Calculated properties

We ran r2SCAN+rVV10 on the band of the rock of CH3 bonded to C (mixed with the C-C stretch of CH3 bonded to C; rock of CH3 bonded to N; the 4th highest in wavenumber of 4 such; 2 modes per cell) at the reacting site after the step Si-H* + Hf(NEtMe)4 → Si-Hf(NEtMe)3* + HNEtMe on Si(100)-(2×1), with one H on each dimer atom (1.2 nm² cell) (remark: the product may have lower forms) and found that its harmonic wavenumber of the band's lowest mode is 899 cm-1 and its harmonic wavenumber of the band's highest mode is 904 cm-1.
We ran optB88-vdW on rev-vdW-DF2 geometries on an ordered monolayer of the sulfonic acid C12H26O3S (R-SO3H → RSO3* + H*, R = dodecyl, H* on a surface anion) on bare (-111)-oriented monoclinic ZrO<sub>2</sub> surface (2.25 molecules per nm², 1 per cell) (remark: not checked against measurements) and found that its reaction energy per molecule (from the uncoated surface and the gas, negative if favourable) is -4.39 eV.
When the Ne–Na pair (neutral atoms, isolated) (lowest electronic state found, the interaction energy over the bare nuclei's repulsion) is calculated with scalar-relativistic r2SCAN (remark: not checked against measurements), the screening function (2.4 Å apart) is 0.000190, the screening function (2.6 Å apart) is 0.000141 and the screening function (2.8 Å apart) is 0.000106.
We ran HSE06 on carbon on the oxygen site in rock-salt MgO (charge +1, spin 3/2, about Oh symmetry, nucleus: Mg with 5 O at 1.98 to 2.10 Å and 1 C at 2.25 Å, 2.25 Å from the atom with the most spin, mean of 6 alike) (remark: the isotropic part lacks core polarization) and found that its principal ²⁵Mg hyperfine value (smallest in size) is -0.21 MHz, its principal ²⁵Mg hyperfine value (middle in size) is -0.22 MHz and its principal ²⁵Mg hyperfine value (largest in size) is -2.57 MHz.
We ran RPBE//rev-vdW-DF2 on Mo(CH3NCH2) adsorbed on Mo/N-terminated β-Mo2N(001) (remark: the same calculation in rev-vdW-DF2 missed its lab check) and found that its formation energy (against Mo(s), CH4(g), NH3(g) and H2(g)) is 4.03 eV.
We ran r2SCAN+rVV10 on monoclinic (P21/c) ZrO2 with Y on 12.5% of the cation sites and compensating vacancies on 3.12% of the O sites (clamped to the polar phase's (001) plane at +2% biaxial strain, in its own lowest orientation, one quasi-random Zr28Y4O62 cell) (remark: not checked against measurements) and found that its mean static permittivity (at fixed strain) is 19.4, its static permittivity normal to the film (at fixed strain, with its long axis in the film's plane and its twofold axis in the film's plane) is 21.5, its mean optical permittivity is 4.69, its lowest principal static permittivity (at fixed strain) is 16.9, its middle principal static permittivity (at fixed strain) is 19.7 and its highest principal static permittivity (at fixed strain) is 21.5.
When iridium interstitial in amorphous Ti<sub>35</sub>Al<sub>15</sub>N<sub>50</sub> (relaxed from the largest voids, mean over sites) is calculated with PBEsol on r2SCAN geometries (remark: the same calculation in r2SCAN missed its lab check; a learned potential made the glass; single hops understate the barrier to diffusion), the barrier of the easiest single hop is 1.65 eV and the solution energy at the easiest hop's saddle (against bulk Ir) is 2.44 eV.
We ran r2SCAN ΔSCF on r2SCAN+rVV10 geometries on a Cl atom (in Cl3Si; bonded to Si; one of 3 alike) of reacted SiHCl3 (split into Cl3Si (on O) and H (on Si)) on amorphous SiO<sub>2</sub> after drying, with 1.4 free OH/nm² and exposed, strained Si centers (coverage 0.69 per nm²) (remark: its lab check passed, but had no case like this; one small patch, and a learned potential made the glass; the surface is metastable, as it has a lower form; other products may be lower) and found that its core-level Cl 2p3/2 binding energy (from the vacuum level of the adsorbate-free surface, calibrated to one measured line) is 206.04 eV.